compound  case  functional  remark  result
Si(110):H (1 H per top Si) + 1.6 HF/nm²  recoil ejection of F from the surface, kick along the outward normal to the F atom, which has 1 F-Si bond to the surface and is outermost, 1.25 nm² cell at 0 K  r²SCAN  -  length of the F-Si bond anchoring it to the surface prior to recoil 1.60 angstrom; pre-kick Bader charge of the kicked F -0.84 e
uncovered (100) face of Si0.5Ge0.5, reconstructed into asymmetric dimers with primitive (2×2) periodicity  Cl atom (bonded to Al, and to Si of the surface) of intact adsorbed AlCl3, coverage 0.82 per nm²  PBEsol ΔSCF on r2SCAN+rVV10 geometries  not checked against measurements; one random arrangement of the alloy  ΔBE(Cl 2p3/2) vs. Cl bonded to Al in AlCl3(g) -1.92 eV
elementary step (CH3)2NNH2* → CH3N(CH2)NH2* + H* on PF3-covered Mo(110) with 3.6 preadsorbed PF3 per nm²  1.12 nm² cell  harmonic transition-state theory on optB88-vdW//rev-vdW-DF2  the same calculation in rev-vdW-DF2 missed its lab check on clean surfaces' barriers; any barrier to entering the layer is left out; may be too fast, as any rise to the separated fragments isn't counted  log10 γ (reaction probability per gas-phase collision with the surface, no blocking by the layer, 300 °C) 0.0
hydroxylated m-HfO2(-111) with 2.3 terminal OH, 2.3 bridging OH and 2.3 H2O per nm²  surface Hf atom (bonded to 6 O, and to O of the adsorbate; 1.9 Å below the adsorbate-free surface's top heavy atom) beside the adsorbed product of the step O-H* + AlMe2(OiPr) → O-AlMe(OiPr)* + CH4, coverage 0.76 per nm²  r2SCAN ΔSCF on r2SCAN+rVV10 geometries  its lab check passed, but had no case like this; the product may have lower forms; less sure for a transition metal in a compound  ΔEB(Hf 4f7/2) relative to the substrate line 0.27 eV; initial-state contribution to the Hf 4f7/2 core-level shift relative to the substrate peak 0.20 eV; final-state contribution to the Hf 4f7/2 core-level shift relative to the substrate peak 0.07 eV
scission of surface-bound Pt(CH2)(CH3)(CO)2 into surface-bound Pt(CH3)(CO)2 and CH2 on Pt(111)  -  harmonic transition-state theory on rev-vdW-DF2  this method missed its lab check on barriers; a ligand is bound by another atom than usual; the barrier may be far too high, as the path may not begin at the reactant's lowest pose  log10 of the reverse rate constant in s⁻¹ at 300 °C, per site at unit coverages 8.7
a-SiO2 surface at a coverage of 4.1 OH/nm²  band of the O-H stretch of hydrogen-bonded OH bonded to Si (the lower in wavenumber of 2 such; one mode per cell) at the reacting site before the step O-H* + SiMe3(NEt2) → O-SiMe2(NEt2)* + CH4, 1.5 nm² cell  rev-vdW-DF2  such values missed their lab check in r2SCAN+rVV10; one small patch, and a learned potential made the glass  harmonic frequency 3288 cm⁻¹
amorphous In-Ga-Zn oxide (In:Ga:Zn = 1:4:1)  Ga atom (bonded to 5 O; 3.49 Å from the defect) at an O vacancy holding two H (charge +2; as one H on metal and a hydroxyl; the missing O was bonded to 3 Ga and 1 Zn; nearest metals Ga at 1.8 Å, Ga at 2.0 Å, Ga at 2.4 Å, Zn at 2.7 Å and Ga at 3.5 Å)  r²SCAN  such values missed their lab check; a learned potential made the glass  ⁷¹Ga NMR quadrupolar coupling parameter C_Q 16.0 MHz; EFG tensor asymmetry 0.79
zinc blende Al0.67Sc0.33N with Zn on 4.17% of the cation sites and Si on 4.17% of the cation sites  stress-free, one quasi-random Al28Sc16Si2Zn2N48 cell  GGA-PBEsol  not checked against measurements  energy above the wurtzite phase 86.6 meV per formula unit